Calculated properties

A Bi-for-Te substitution (BiTe) in PbSnSTe in R3m (substituted fraction x = 1/7) was studied in DFT (r2SCAN) (remark: doubtful), where its substitution energy equals 1.55 eV.
Within DFT-PBE, a Bi-for-W substitution (BiW) in tantalum tungsten molybdenum nitride TaWMoN3 in R3 ((0001)-oriented, in-plane biaxial strain of +0.75%, 1 of 4 sites doped) is found to have a substitution energy of 3.80 eV.